crystal  symmetry  functional  remark  total magnetic moment per atom [μ_B/atom]
TlSrPb3V3O12  P-1  r2SCAN  -  0.00
Nd2NiO4  I4/mmm  r2SCAN+U  4f moments left out  0.00
InTi4N5  R-3m  r2SCAN  -  0.00
Hf6IrGa2  I4/mcm  r2SCAN  -  0.00